Computed values

According to r2SCAN+rVV10, Mo(CO)6 adsorbed on a full inhibitor layer of pyrrole (bound by pyrrole → C4H4N* + ½ H2; 4.7 per nm²) on bare W(110) (1.48 nm² cell) (remark: not checked against measurements) has a molecular adsorption energy (negative if bound) of -0.68 eV.
According to PBE0-D3(BJ)/SMD//B3LYP-D4, the aqueous cleavage of the Sn-O bond of Sn(CH3)(OH)2-OSn(OH)2CH3 (a cluster model of a tin-oxo resist) by oxalic acid (explicit solvation by 3 extra H2O, etchant conc. 1 M, alternate mechanism to the lowest found, via initial addition of the new ligand to the metal) (remark: this method missed its lab check; rough, as a constrained structure stands in for a saddle; the metal has fewer neighbors than in many solids, so may react far more easily than its film; the metal may hold too few waters; ωB97M-V's barriers on metals are below measured ones; forms with a further bridge, which can be much lower, were left out) has a Gibbs energy barrier at 25 °C (largest rise from the reactants or any minimum reached first) of 34.4 kJ/mol.
At the HISS level, N vacancy close to the Si(001)/Si4O5N2 interface (at a depth of 3.4 Å in amorphous Si4O5N2 from interface 1, 3-fold coordinated by Si) (remark: one site in one model; the same calculation in HSE06 missed its lab check) shows a transition level above valence band of Si (0/-1) of 1.21 eV.
At the scalar-relativistic MP2 level, an isolated pair of neutral Cl and Pd atoms (lowest electronic state found, relative to the separate atoms) (remark: not checked against measurements) shows an interaction energy (0.7 Å apart) of 494.0 eV, an interaction energy (0.8 Å apart) of 293.3 eV, an interaction energy (0.9 Å apart) of 174.3 eV, an interaction energy (1 Å apart) of 105.8 eV, an interaction energy (1.1 Å apart) of 65.20 eV and an interaction energy (1.2 Å apart) of 40.44 eV.
According to ωB97M-V without VV10//ωB97X-D3(BJ), gaseous CF2=CFCH=CH2 (name: 1,1,2-trifluoro-1,3-butadiene) has a dipole moment of 1.51 D and a mean static electronic polarizability of 8.49 Å³.
At the r2SCAN+rVV10 level, a freestanding (110)-oriented tetragonal Hf0.5Zr0.5O2 (P42/nmc) thin film with a thickness of 12 cation layers (indices defined for lattice constants 3.6, 3.6, 5.2 Å, hafnium and zirconium occupying alternate planes, nothing adsorbed) (remark: not checked against measurements; it may have no barrier to the lower form; only metastable) shows an effective coordination number in cation layer 7 (counted from the face with the higher vacuum level) of 6.6, an effective coordination number in cation layer 8 (counted from the face with the higher vacuum level) of 6.8, an effective coordination number in cation layer 9 (counted from the face with the higher vacuum level) of 6.5, an effective coordination number in cation layer 10 (counted from the face with the higher vacuum level) of 6.6, an effective coordination number in cation layer 11 (counted from the face with the higher vacuum level) of 6.2 and an effective coordination number in cation layer 12 (counted from the face with the higher vacuum level) of 4.8.
At the LAK on r2SCAN geometries level, an O atom (bonded to 2 In and 1 Zn; to 3 In and 1 Zn without the defect; 3.43 Å from the defect) at interstitial H (charge -1; as a hydroxyl; nearest metals Ga at 2.4 Å, In at 2.5 Å, In at 2.6 Å, Zn at 2.7 Å and In at 3.0 Å) in amorphous 2:1:1 indium-gallium-zinc oxide (remark: such values missed their lab check; a learned potential made the glass; it may ionize in a larger cell; metals trap two of the electrons, and in HSE06 such forms are almost never as stable as charge +1) shows a quadrupole coupling C_Q of ¹⁷O of -2.92 MHz.
According to ωB97M-V/SMD//B3LYP-D4, the Si–H oxidation reaction between SiHF2-H and CH3C(O)OOH in water (3 more waters included explicitly, 1 mol dm⁻³ etchant, oxidation proceeds stepwise) (remark: this method missed its lab check) has an electronic energy of the reactant complex relative to the separated reactants of -19.9 kJ/mol, an electronic energy of the first transition state relative to the separated reactants (Si-O forms and H transfer) of -16.6 kJ/mol, an electronic energy of the intermediate relative to the separated reactants (adduct) of -29.1 kJ/mol, an electronic energy of the second transition state relative to the separated reactants (H-O forms, Si-H breaks, O-O breaks and H transfer) of 25.9 kJ/mol and an electronic energy of the product complex relative to the separated reactants of -499.2 kJ/mol.
According to HSE06-D3(BJ)//r2SCAN+rVV10 with a ωB97M-V cluster correction, the etch step (*O)3Si(CH3) + HF(g) + NH3(g) → (*O)3SiF + CH4(g) + NH3(g) (HF replacing CH3, with NH3 as the proton's relay) on amorphous SiO2 with 4.1 Si-CH3 per nm² (at the Si that starts bonded to O at 1.61, O at 1.64, O at 1.66 and C at 1.84 Å, whose 1.84 Å bond breaks, 1.45 nm² cell) (remark: r2SCAN+rVV10 missed its lab check on barriers; a higher saddle may lie on the way; may include the release of crowding strain; one patch of a glass that a learned potential made; one site of one small amorphous model; the saddle covers only a later part of the step) has an activation barrier (from the adsorbed state) of 1.85 eV and a transition-state energy (relative to the separated reactants) of 0.78 eV.
At the ωB97M-V//ωB97X-D3(BJ) level, the gas-phase dissociation WOCl4(SMe2)⁻ → WOCl3(SMe2) + Cl⁻ (remark: not checked against measurements; far from the other functionals) shows a dissociation energy at 0 K of 2.22 eV.
According to LAK + Boltzmann transport, single H adsorbate per surface cell on the (110) surface of CsCl-type ScAl (surface unit cell of area 128 Å²) (remark: the same calculation in r2SCAN missed its lab check on pure metals; the bare face reconstructs in this cell) has a diffuseness 1 - p of electron scattering (share of drift momentum lost, 0 if specular) of 0.114, an added resistivity times thickness per surface of a thick film (averaged over current directions) of 4.38 μΩ cm nm, an added resistivity times thickness per surface of a thick film (current along [001]) of 3.66 μΩ cm nm, an added resistivity times thickness per surface of a thick film (current along [1-10]) of 5.09 μΩ cm nm, a diffuse-scattering cross-section per defect of 9.6 Å² and a rise in resistivity times thickness over the clean surface's, scaled to one defect per nm² of 3.71 μΩ cm nm.
According to PBEsol (partly with r2SCAN force constants) + T-matrix and Boltzmann transport, Hf incorporated on the Al sublattice (Hf_Al) in aluminum arsenide (AlAs) (BTE-RTA, T = 300 K, q = +1, n_def = 1e20 cm⁻³, carrier-phonon scattering not included) (remark: the same calculation in r2SCAN missed its lab check on dopants that give free carriers; the defect's scattering is probably a little low) has a phonon frequency (below which 50% of the heat is carried) of 2.3 THz and a phonon mean free path (below which 50% of the heat is carried) of 85 nm.
At the B3LYP-D4/C-PCM level, the first intermediate in the aqueous cleavage of the Si-O bond of Si(OSiH3)2F-OSiH3 (a cluster model of SiO2) by water (helped by ethylenediamine) (3 further explicit waters, etchant at 1 mol/L, associative path; at this point: adduct) shows a Si-O distance (bond to the leaving group) of 1.777 Å.
At the HSE06 level, Pca2₁ ZrO2 with 12.5% Tm on cation sites, compensated by vacancies on 3.12% of O sites (zero external stress, one Zr28Tm4O62 SQS supercell, one domain, index 1 for the long axis and 3 for the polar axis, pointing along P relative to fluorite) (remark: not checked against measurements; the polar phase is strongly distorted) shows a piezoelectric constant d31 of 1.1 pm/V, a piezoelectric constant d32 of -1.7 pm/V, a piezoelectric constant d15 of 7.0 pm/V and a piezoelectric constant d24 of 16.7 pm/V.
At the LDA level, Pca2₁ HfO2 with 6.25% Er on cation sites, compensated by vacancies on 1.56% of O sites ((111) film, -2% biaxial strain, one Hf30Er2O63 SQS) (remark: not checked against measurements) shows a mean static permittivity (at fixed strain) of 20.3, a static permittivity normal to the film (at fixed strain) of 21.1, a mean optical permittivity of 5.11, a static permittivity along the long axis a (at fixed strain) of 18.0, a static permittivity along b (at fixed strain) of 21.7 and a static permittivity along the polar axis c (at fixed strain) of 21.2.
At the RPBE//r2SCAN+rVV10 level, the reaction Si2H6(g) → SiH3* + SiH3* (dissociative adsorption) at the two atoms of one dimer (bare Si and bare Si) on otherwise H-covered Si(001)-2×1 (2.36 nm² cell) (remark: not checked against measurements) shows an adsorption energy before reaction (negative if bound) of 0.14 eV and a reaction energy (from the separated reactants to the product) of -1.90 eV.
According to r2SCAN with spin–orbit coupling, Sr2Au6Ga3 in R-3c (r2SCAN structure) has a ballistic conductance per area (across the (0001) plane) of 0.241 ×10¹⁵ S/m², a ballistic conductance per area (across the (10-10) plane) of 0.262 ×10¹⁵ S/m², a ballistic conductance per area (across the (11-20) plane) of 0.264 ×10¹⁵ S/m² and a ballistic conductance per area (across the (10-11) plane) of 0.267 ×10¹⁵ S/m².
At the r2SCAN level, a Ga atom (bonded to 4 O; 3.20 Å from the defect) at interstitial H (charge -1; as H on metal; nearest metals Zn at 1.7 Å, In at 1.8 Å, Zn at 2.6 Å, Ga at 3.2 Å and Zn at 3.2 Å) in amorphous In-Ga-Zn oxide (In:Ga:Zn = 1:1:4) (remark: not checked against measurements; a learned potential made the glass; usually not the lowest form at this charge; without the cell's charged background, about 0.2 eV higher per unit of positive charge; with the core hole its sign may differ) shows an initial-state Ga 1s binding-energy shift (relative to its element's mean in the defect-free film) of 0.02 eV and an initial-state Ga 1s binding-energy shift (relative to the same atom without the defect) of -0.01 eV.
At the r2SCAN+rVV10 level, antipolar orthorhombic (Pbca) HfO2 with Al on 12.5% of the cation sites and compensating vacancies on 3.12% of the O sites, with the dopants filling adjacent cation planes in turn, normal to the polar phase's a axis (unstrained Hf28Al4O62 supercell) (remark: not checked against measurements) shows an energy relative to the polar Pca21 phase of -0.1 meV per formula unit.
According to HSE06-D3(BJ)//r2SCAN+rVV10, the etch step (*Ge)(*GeH)(*Si)Si(OH) + H2O(g) → (*Ge)(*Si)Si(OH)2 + *GeH2 (H2O breaking the Si-Ge dimer bond) on Si0.5Ge0.5(100)-(2×1):H (one H per dimer atom) (Si site with initial bond lengths Si–O 1.66 Å, Si–Si 2.36 Å, Si–Ge 2.40 and 2.46 Å, cleavage of the 2.46 Å bond, 1.22 nm² surface cell) (remark: r2SCAN+rVV10 missed its lab check on barriers; one random arrangement of the alloy) has an activation barrier (from the adsorbed state) of 1.23 eV, a transition-state energy (relative to the separated reactants) of 0.79 eV and a reverse barrier of 1.73 eV.
At the r2SCAN with semicore states level, an O atom (bonded to 1 In and 2 Ga at 1.85 to 2.09 Å) in amorphous In-Ga oxide (In:Ga = 1:2) (defect-free, quenched sample 2) (remark: such values missed their lab check; a learned potential made the glass) shows a quadrupole coupling C_Q of ¹⁷O of 5.90 MHz.
According to PBE0-D3(BJ)/SMD//B3LYP-D4 with 12 explicit outer waters, [MoO2(H3SiO4)2(H2O)2] = [MoO2(H3SiO4)2(OH)]⁻ + H2O + H⁺ in water (ligand, in any protonation state: silicate) (remark: the same calculation in ωB97M-V/SMD missed its lab check; the method's mean absolute error on like measurements is 2.2 log units) has a pKa at 25 °C of 4.2.
At the PBE0-D3(BJ)/SMD//B3LYP-D4 level, the aqueous reaction H2O2 + W(O)2(OH)(OW(O)2(OH)) → W(O)2(OH)2 + W(O)2(OH)(OOH) (undissociated molecules at 1 mol/L in pure water, no explicit solvent) (remark: checked against only a few measurements) shows a Gibbs energy of reaction at 25 °C of 21.1 kJ/mol.
At the HSE06 on r2SCAN geometries level, an O atom (bonded to 3 Ga; 1.57 Å from the defect) at interstitial H (charge +1; as a hydroxyl; nearest metals Ga at 2.3 Å, Ga at 2.4 Å, Ga at 2.4 Å, Ga at 2.8 Å and Ga at 3.0 Å) in amorphous form of Ga2O3 (remark: such values missed their lab check; a learned potential made the glass) shows a quadrupole coupling C_Q of ¹⁷O of 2.72 MHz.
At the scalar-relativistic Hartree-Fock level, a pair of neutral Cr and Pt atoms in vacuum (lowest state found, referenced to the free atoms) (remark: not checked against measurements; lacks spin-orbit coupling, which matters here) shows an interaction energy (1.6 Å apart) of 11.02 eV, an interaction energy (1.8 Å apart) of 4.669 eV and an interaction energy (2 Å apart) of 1.738 eV.
At the TASK level, intermetallic ZrAu3 in Pmmn (with lattice parameters ordered a < b) (remark: not checked against measurements) shows a Fermi surface area summed over both spins of 22.3 Å⁻², a mean Fermi velocity of 5.88 ×10⁵ m/s and a density of states at the Fermi level of 0.462 states/(eV atom).
According to r2SCAN+rVV10, CF2 adsorbed on a free monolayer of WS2 (coverage 0.72 per nm², intact) has a shortest nonbonded distance from adsorbate C to surface S of 3.04 Å and a largest change in C-F bond length on adsorption of 0.002 Å.
At the HSE06-D3(BJ)//r2SCAN+rVV10 level, the reaction 2 Sb (top layer) → Sb2(g) + a dimer vacancy (desorption of a group V dimer) at the two atoms of one dimer (bare Sb and bare Sb) on clean Si(001)-2x1 (A = 2.36 nm² per surface cell) (remark: not checked against measurements; its electronic state is in doubt) shows a reaction energy (to the separated products) of 6.42 eV.
According to RPBE//rev-vdW-DF2, CH2NC dissociation into CH2 and CN on the Si-terminated (011) surface of MnP-type RhSi (lattice axes b < a < c) has an activation barrier from the adsorbed reactant of 1.31 eV.
According to DD-r2SCAN, interstitial Pt in 4H-SiC in P63mc (net spin 1 μB at charge +1 and 0 μB at charge 0) (remark: such values missed their lab check) has an emission width at 0 K (electron capture at charge +1) of 0.42 eV and an emission width at 0 K (hole capture at charge 0) of 0.32 eV.
According to PBEsol + defect scattering theory, a N interstitial (N_i) in yttrium silicide (YSi) in Cmcm (remark: not checked against measurements) has a residual resistivity in the dilute limit (averaged over directions) of 37.5 μΩ cm per at.%.
At the PBE0-D3(BJ)/SMD//B3LYP-D4 level, the aqueous cleavage of the Ge-O bond of Ge(OH)2F-OSiH3 (a cluster model of SiGe's oxide) by F⁻ (3 further explicit waters, etchant at 1 mol/L, associative path) (remark: this method missed its lab check) shows a Gibbs energy of the third intermediate relative to the separated reactants (adduct, 25 °C) of 26.3 kJ/mol, a Gibbs energy of the fourth transition state relative to the separated reactants (Ge-O breaks, 25 °C) of 29.8 kJ/mol and a Gibbs energy of the product complex relative to the separated reactants (25 °C) of -9.5 kJ/mol.